Relaxed structures from a DFT study of the recoil ejection of Br from the surface of initially bare Mo(110), then modified (added Br: 3.6 per nm²)

They can include metastable forms, forms that only their symmetry keeps from distorting, and reference structures, such as a clean host or a free molecule. Many lattices were held, and may come from another functional. Learned potentials proposed many of the starting structures, and made any amorphous part.

A slab (3 Br and 60 Mo atoms), relaxed in r2SCAN with the first 24 atoms held:
63
Lattice="10.4275 0 0 -3.7918 8.0437 0 0 0 24.9" pbc="T T F"
Mo 1.422 0.67 2
Mo 6.636 0.67 2
Mo -0.948 2.011 2
Mo 4.266 2.011 2
Mo 1.896 3.352 2
Mo 7.11 3.352 2
Mo -0.474 4.692 2
Mo 4.74 4.692 2
Mo -2.844 6.033 2
Mo 2.37 6.033 2
Mo 0 7.373 2
Mo 5.214 7.373 2
Mo 0 0 4.223
Mo 5.214 0 4.223
Mo 2.844 1.341 4.223
Mo 8.058 1.341 4.223
Mo 0.474 2.681 4.223
Mo 5.688 2.681 4.223
Mo -1.896 4.022 4.223
Mo 3.318 4.022 4.223
Mo 0.948 5.363 4.223
Mo 6.162 5.363 4.223
Mo -1.422 6.703 4.223
Mo 3.792 6.703 4.223
Mo 6.638 0.666 6.442
Mo 9.475 2.015 6.439
Mo 1.898 3.347 6.442
Mo 4.735 4.696 6.439
Mo -2.842 6.028 6.442
Mo -0.005 7.378 6.44
Mo 1.419 0.671 6.457
Mo 4.269 2.009 6.458
Mo 7.107 3.352 6.457
Mo -0.471 4.691 6.458
Mo 2.367 6.034 6.457
Mo 5.217 7.372 6.458
Mo 10.413 0.017 8.643
Mo 5.673 2.698 8.643
Mo 0.933 5.379 8.643
Mo 5.217 0.002 8.707
Mo 2.845 1.328 8.687
Mo 8.065 1.353 8.696
Mo 0.477 2.683 8.707
Mo 3.325 4.034 8.696
Mo 8.532 4.009 8.687
Mo 6.165 5.364 8.707
Mo -1.415 6.715 8.696
Mo 3.793 6.69 8.687
Mo 1.381 0.701 10.842
Mo 6.634 0.727 10.758
Mo 4.223 2.037 10.814
Mo 1.894 3.408 10.757
Mo 7.069 3.383 10.842
Mo -0.517 4.718 10.814
Mo -2.846 6.089 10.758
Mo 2.329 6.064 10.842
Mo 5.171 7.4 10.814
Mo -0.877 1.913 10.872
Mo 4.811 4.594 10.872
Mo 0.071 7.275 10.872
Br 3.128 0.727 12.939
Br 8.815 3.409 12.939
Br 4.076 6.09 12.939
